Within transition-state theory with Eckart tunneling on r2SCAN-D4//ωB97X-D3(BJ), the gas-phase ligand exchange Ir(MeCp)(cod) + AlH3 → IrH(cod) + AlH2(MeCp) (cod: 1,5-cyclooctadiene) (remark: not checked against measurements; in ωB97M-V at 300 °C it's limited by the products' separation, so only an upper bound; one step's saddle wasn't found in DFT) is found to have a log10 of the rate constant in cm³ molecule⁻¹ s⁻¹ (100 °C, high-pressure limit) of -24.2, a log10 of the rate constant in cm³ molecule⁻¹ s⁻¹ (200 °C, high-pressure limit) of -20.4, a log10 of the rate constant in cm³ molecule⁻¹ s⁻¹ (300 °C, high-pressure limit) of -17.9 and a log10 of the rate constant in cm³ molecule⁻¹ s⁻¹ (400 °C, high-pressure limit) of -16.2.

Within r2SCAN, an O atom (bonded to 4 In; 3.31 Å from the defect) at interstitial H (charge -1; as a hydroxyl; nearest metals In at 2.6 Å, In at 2.6 Å, In at 2.8 Å, In at 2.9 Å and In at 3.0 Å) in amorphous InGaZnO_x (In/Ga/Zn molar ratio 10/1/1) (remark: such values missed their lab check; a learned potential made the glass; it may ionize in a larger cell; metals trap two of the electrons, and in HSE06 such forms are almost never as stable as charge +1; includes a lasting rearrangement of the glass) is found to have a quadrupole coupling C_Q of ¹⁷O of -2.29 MHz and a field-gradient asymmetry η of 0.45.

Within optB88-vdW//rev-vdW-DF2, the elementary step SiHF3* → SiHF2* + F* over the silicon-terminated (021) facet of C49-phase TiSi2 (axis convention a < c < b) (remark: the same calculation in rev-vdW-DF2 missed its lab check) is found to have an activation barrier from the adsorbed reactant of 0.56 eV and an energy of the transition state relative to the gas-phase reactant of 0.29 eV.

the gas-phase dissociative electron attachment e⁻ + TiCp(NMe2) → Ti(NMe2) + Cp⁻ was studied in B2GP-PLYP-D3(BJ)//ωB97X-D3(BJ) (remark: not checked against measurements; a ground state's spin is unsure), where its thermochemical threshold energy at 0 K equals 2.62 eV.

the gas-phase dissociative electron attachment e⁻ + SiH2(nPr) → SiH(nPr) + H⁻ was studied in r2SCAN-D4//ωB97X-D3(BJ) (remark: not checked against measurements), where its thermochemical threshold energy at 0 K equals 2.43 eV.

missing O atom near the interface of a HfO2 film on Si(001) (interface 2 between the lower (001) face of Si and amorphous HfO2, 5.2 Å into the HfO2, 3 Hf nearest neighbours) was studied in r2SCAN (remark: one site in one model; the defect moves or rebonds away from this site; a nearby site is lower; a lower structure may be missing; the same calculation in HSE06 missed its lab check), where its effective correlation energy U (charge +1) equals -0.52 eV.

A surface Al atom (bonded to 6 Ni and 4 Al, and to Cl of the adsorbate; level with the adsorbate-free surface's top heavy atom; one of 2 alike) beside reacted SiH3Cl (split into SiH3 (on Ni) and Cl (on Al and Ni)) on clean NiAl(110) slab (adsorbate coverage of 1.08 per nm²) was studied in r2SCAN on r2SCAN+rVV10 geometries (remark: other products may be lower), where its Bader charge of Al (ground state) equals 1.68 e, its Bader charge of Al (with the core hole, counting its charge) equals 0.18 e and its range of the initial-state Al 2p3/2 shifts over the like atoms (highest less lowest) equals 0.06 eV.

Within transition-state theory with Eckart tunneling on r2SCAN-D4//ωB97X-D3(BJ), the gas-phase ligand exchange WH2Cp2 + AlCl3 → WHCp2Cl + AlHCl2 (remark: not checked against measurements; the pair may be trapped as a complex) is found to have a log10 of the rate constant in cm³ molecule⁻¹ s⁻¹ (100 °C, high-pressure limit) of -20.9, a log10 of the rate constant in cm³ molecule⁻¹ s⁻¹ (200 °C, high-pressure limit) of -19.4, a log10 of the rate constant in cm³ molecule⁻¹ s⁻¹ (300 °C, high-pressure limit) of -18.7 and a log10 of the rate constant in cm³ molecule⁻¹ s⁻¹ (400 °C, high-pressure limit) of -18.2.